DFT results

Q: What does WC give for Pt1 Te1 (space group P6₃/mmc) (fixed MgTe cell)?
A: The density of states within about 0.2 eV of the Fermi level is 0.689 states/eV per atom and the mean Fermi velocity is 4.778 10⁵ m/s.

Q: What does DFT (LDA) give for Co1 Ge2 Ni1 Si2 (space group R3m)?
A: The density of states within about 0.2 eV of the Fermi level is 0.232 states/eV per atom.

Q: What does DFT-r2SCAN give for ordered Sb₂Se₀.₅Te₂.₅ (space group Imm2) (under 3 GPa pressure)?
A: The density of states within about 0.2 eV of the Fermi level is 0.604 states/eV per atom.

Task: estimate the DFT-PBEsol result for Mn5CuGe2 (space group Amm2) (-3% uniaxial strain along [010]).
Answer: density of states within about 0.2 eV of the Fermi level 0.877 states/eV per atom, spin polarisation near the Fermi level 34.36 %, largest spin moment on one atom 1.893 μB, energy relative to the unstrained cell 8.330 meV/atom and uniaxial stress, positive in tension -7.673 GPa

Q: What does v2-sregTM give for Co5 Ni1 (space group Cmmm)?
A: The density of states within about 0.2 eV of the Fermi level is 1.044 states/eV per atom, the spin polarisation near the Fermi level is -73.67 % and the largest spin moment on one atom is 1.782 μB.

Task: estimate the DFT-r2SCAN result for Mg1 N5 Zr4 (space group Immm) (+1.5% isotropic strain within the (001) plane).
Answer: density of states within about 0.2 eV of the Fermi level 0.248 states/eV per atom, energy relative to the unstrained cell 8.384 meV/atom and mean in-plane stress, positive in tension 7.455 GPa

Task: estimate the TM result for Fe4 Ga1 Ti3 (space group P4/mmm) (+1.5% isotropic strain within the (001) plane) (remark: doubtful).
Answer: density of states within about 0.2 eV of the Fermi level 0.546 states/eV per atom

Task: estimate the DFT-PBEsol result for Si1 Ta1 V1 (space group P4/nmm).
Answer: density of states within about 0.2 eV of the Fermi level 0.544 states/eV per atom, elastic constant C11 249.7 GPa, elastic constant C12 261.8 GPa, elastic constant C13 126.1 GPa, elastic constant C33 424.7 GPa and elastic constant C44 124.8 GPa

Q: What does MGGAC give for Al3 Co1 W2 (space group R-3m) (-1.5% isotropic strain within the (0001) plane)?
A: The density of states within about 0.2 eV of the Fermi level is 0.272 states/eV per atom.

Q: What does DFT-r2SCAN give for B1 Mn2 (space group I4/mcm)?
A: The density of states within about 0.2 eV of the Fermi level is 0.788 states/eV per atom.

Q: What does r²SCAN+D3(BJ) give for Se1 Te5 Ti3 (space group P3m1) (+3% shear deformation between [1-100] and [11-20])?
A: The density of states within about 0.2 eV of the Fermi level is 0.404 states/eV per atom, the energy relative to the unstrained cell is 2.325 meV/atom and the shear stress is 1.000 GPa.

Task: estimate the DFT-PBEsol result for Zn8Pb (space group I4/mmm).
Answer: density of states within about 0.2 eV of the Fermi level 0.286 states/eV per atom

Q: What does DFT-r2SCAN give for Hg3 Sn1 Te5 Zn1 (space group R3m) (fixed Pb₃SnZnTe₅ cell) (remark: doubtful: a control may not isolate what it is meant to, or may not be quite as described)?
A: The density of states within about 0.2 eV of the Fermi level is 0.254 states/eV per atom.

Q: What does HISS give for Cu1 Ir1 Mo4 Ta1 W1 (space group Pmm2) (+3% (010) biaxial strain, out-of-plane dimension fixed) (remark: doubtful: the average over energy may be far from the value at the Fermi level itself, and can even change the other way)?
A: The density of states within about 0.2 eV of the Fermi level is 0.627 states/eV per atom.

Q: What does DFT (LDA) give for RuNi3Al4 (space group P4/mmm)?
A: The density of states within about 0.2 eV of the Fermi level is 0.357 states/eV per atom.

Q: What does DFT-r2SCAN give for Ni2Cu3 (space group Immm) (+2% biaxial strain in the (100) plane, other dimensions held)?
A: The density of states within about 0.2 eV of the Fermi level is 0.904 states/eV per atom and the largest spin moment on one atom is 0.520 μB.

Q: What does EV93 give for PtCo2CuRuAl5 (space group Cm) (+1.5% uniaxial strain along [010])?
A: The density of states within about 0.2 eV of the Fermi level is 0.616 states/eV per atom.

Task: estimate the HSE12s result for CaLaMg4Cu4 (space group P-1).
Answer: density of states within about 0.2 eV of the Fermi level 0.460 states/eV per atom

Q: What does DFT-r2SCAN give for Cl6 Na1 Rb2 Sm1 (space group Fm-3m)?
A: The density of states within about 0.2 eV of the Fermi level is 0.832 states/eV per atom, the spin polarisation near the Fermi level is 100 % and the largest spin moment on one atom is 4.975 μB.

Q: What does DFT-PBEsol give for Co1 Rh3 (space group Pm-3m) (uniaxially strained by +1.5% along [110])?
A: The density of states within about 0.2 eV of the Fermi level is 1.518 states/eV per atom, the mean Fermi velocity is 3.338 10⁵ m/s, the spin polarisation near the Fermi level is 0.19 %, the largest spin moment on one atom is 1.805 μB, the magnetocrystalline anisotropy (positive for an easy axis) is -0.002 meV/atom and the magnetocrystalline anisotropy per volume (positive for an easy axis) is -0.025 MJ/m³.

Q: What does DFT (LDA) give for Bi1 O6 Sr3 (space group R-3) (uniaxially strained by +1% along [0001]) (remark: doubtful: the average over energy may be far from the value at the Fermi level itself, and can even change the other way)?
A: The density of states within about 0.2 eV of the Fermi level is 1.112 states/eV per atom.

Q: What does r²SCAN+rVV10 give for Cu1 Ni2 Ti5 (space group Imm2) (fixed Ni₂CuAl₅ cell)?
A: The density of states within about 0.2 eV of the Fermi level is 1.214 states/eV per atom.

Q: What does MS1 give for In3 Mn1 Ru2 (space group P4/mmm) (fixed MnCo₂In₃ cell)?
A: The density of states within about 0.2 eV of the Fermi level is 0.690 states/eV per atom, the spin polarisation near the Fermi level is -6.06 % and the largest spin moment on one atom is 3.208 μB.

Task: estimate the DFT-PBEsol result for Al4 Sc1 Ta2 (space group I4/mmm).
Answer: density of states within about 0.2 eV of the Fermi level 0.413 states/eV per atom

Q: What does DFT-r2SCAN give for Dy2 Pt5 Si2 (space group P4/mmm) (remark: doubtful)?
A: The density of states within about 0.2 eV of the Fermi level is 1.120 states/eV per atom.

Task: estimate the DFT-r2SCAN result for Ag1 Al5 Co2 Ni2 (space group P2/m) (fixed Co₂Ni₂CuAl₅ cell).
Answer: density of states within about 0.2 eV of the Fermi level 0.358 states/eV per atom and largest spin moment on one atom 0.787 μB

Q: What does HSEsol give for In2 Ni4 Sb1 Sn1 (space group Pm) (fixed Cu₄In₂SnSb cell)?
A: The density of states within about 0.2 eV of the Fermi level is 0.389 states/eV per atom.

Q: What does HSEsol give for B2 Ir2 Sr1 (space group Fddd)?
A: The density of states within about 0.2 eV of the Fermi level is 0.105 states/eV per atom.

Q: What does DFT-PBEsol give for P1 Pt5 Ti1 (space group P4/mmm) (+3% (001) biaxial strain, out-of-plane dimension fixed)?
A: The density of states within about 0.2 eV of the Fermi level is 0.680 states/eV per atom, the energy relative to the unstrained cell is 42.17 meV/atom and the mean in-plane stress, positive in tension is 13.84 GPa.

Q: What does DFT-HSE06 give for Co3 Ni2 Si5 (space group P4/mmm)?
A: The density of states within about 0.2 eV of the Fermi level is 0.123 states/eV per atom, the spin polarisation near the Fermi level is 25.24 % and the largest spin moment on one atom is 1.087 μB.

Task: estimate the MS-PBEl result for Al1 Au3 Mg4 (space group R-3m).
Answer: density of states within about 0.2 eV of the Fermi level 0.271 states/eV per atom

Task: estimate the revTPSS result for Al3 Co3 Ta2 (space group P4mm).
Answer: density of states within about 0.2 eV of the Fermi level 0.679 states/eV per atom